Simulation summary

Calculations on Zr$_{3}$Mn$_{2}$Ga [P4/mmm] with r2SCAN yield an interband part of Im ε(ω) at a photon energy of 3 eV of 15 and an interband part of Im ε(ω) at a photon energy of 5 eV of 8.6.
With r2SCAN, we obtain for SrMgIn$_{6}$ [P4/mmm] a Sr 4d partial density of states at the Fermi level per eV per Sr atom of 0.31, an In 5s partial density of states at the Fermi level per eV per In atom of 0.097 and an In 5p partial density of states at the Fermi level per eV per In atom of 0.28.
With r2SCAN+U, we obtain for Li$_{3}$MnV(P$_{2}$O$_{7}$)$_{2}$ [P1] a saturation magnetization of 0.30 T.
With r2SCAN, we obtain for ScAu$_{2}$ [I4/mmm] a plasma frequency ω$_{p}$ of 4.61 eV, a Fermi-surface rms average of v$_{F}$ of 6.70 ×10⁵ m/s, a figure of merit ρ$_{0λ}$ of 16.2 ×10⁻¹⁶ Ω m², a smallest principal plasma frequency of 4.19 eV, an ω$_{p}$,max of 4.81 eV and a best-axis ρλ of 15.8 ×10⁻¹⁶ Ω m².
Calculations on Ti$_{2}$Ni$_{9}$Si [P4/mmm] with r2SCAN yield a compression modulus of 222 GPa.
Calculations on YMgZr2N [P4/mmm] with r2SCAN yield a wavelength of the dip in reflectivity of 440 nm and a R at the reflectance dip of 44 %.
With r2SCAN+rVV10, we obtain for Rb$_{2}$PbO$_{2}$ [P-1] a 45 component of the elastic stiffness tensor in Voigt notation of -1.2 GPa, a 46 component of the elastic stiffness tensor in Voigt notation of 0.5 GPa and a 56 component of the elastic stiffness tensor in Voigt notation of 1.1 GPa.
With r2SCAN, we obtain for Zr3RhPt2ZnIn2 [Amm2] a DOS at E$_{F}$ of 0.60 per eV per atom.
With r2SCAN, we obtain for Ba$_{6}$Mg$_{5}$Zn [Cmmm] a 11 component of the elastic stiffness tensor in Voigt notation of 35.4 GPa, a 12 component of the elastic stiffness tensor in Voigt notation of 2.4 GPa, a 13 component of the elastic stiffness tensor in Voigt notation of 13.7 GPa, a 22 component of the elastic stiffness tensor in Voigt notation of 36.3 GPa, a 23 component of the elastic stiffness tensor in Voigt notation of 13.2 GPa and a 33 component of the elastic stiffness tensor in Voigt notation of 24.3 GPa.
With r2SCAN, we obtain for Mn$_{2}$Ni$_{9}$Te [P4/mmm] a formation enthalpy of -0.1 eV/atom.
Calculations on ScTi4Fe5 [P4/mmm] with r2SCAN yield a plasma frequency ω$_{p}$ of 4.00 eV, a Fermi-surface rms average of v$_{F}$ of 6.14 ×10⁵ m/s, a figure of merit ρ$_{0λ}$ of 19.0 ×10⁻¹⁶ Ω m², a smallest principal plasma frequency of 3.35 eV, an ω$_{p}$,max of 4.29 eV and a best-axis ρλ of 16.6 ×10⁻¹⁶ Ω m².
Calculations on BaCaMgBi$_{2}$ [Cmc2$_{1}$] with r2SCAN+rVV10 yield a mean Bader atomic volume of barium of 31.5 Å3, a mean Bader atomic volume of calcium of 15.8 Å3, a mean Bader atomic volume of magnesium of 8.7 Å3 and a mean Bader atomic volume of bismuth of 58.5 Å3.
Calculations on Ti$_{3}$CrIr$_{2}$ [Cmmm] with r2SCAN yield a titanium 3d occupation number per atom of 2.8, an E$_{F}$-referenced center of mass of the occupied Ti 3d partial DOS of -2.57 eV, a chromium 3d occupation number per atom of 5.3, an E$_{F}$-referenced center of mass of the occupied Cr 3d partial DOS of -1.35 eV, an iridium 5d occupation number per atom of 7.9 and an E$_{F}$-referenced center of mass of the occupied Ir 5d partial DOS of -3.96 eV.
Calculations on Y$_{3}$Ag$_{2}$Zn$_{7}$ [R-3m] with r2SCAN yield a ħω_p (intraband, unscreened) of 4.58 eV, a minimum unscreened plasma energy over polarizations of 4.05 eV, a lowest plasmon energy of 12.03 eV, a plasmonic figure of merit −ε′/ε″ at 633 nm of 1.2, an absorptance averaged over the solar spectrum in the opaque limit of 32 % and a daylight transmission at 10 nm thickness of 49 %.
With r2SCAN, we obtain for FeAu$_{2}$CrS$_{4}$ [P-3m1] a compression modulus of 93 GPa.
Calculations on Au$_{2}$InSb [P-6m2] with r2SCAN yield an intensity reflection coefficient at 450 nm of 68 %, an intensity reflection coefficient at 550 nm of 75 %, an intensity reflection coefficient at 633 nm of 72 % and an intensity reflection coefficient at 650 nm of 70 %.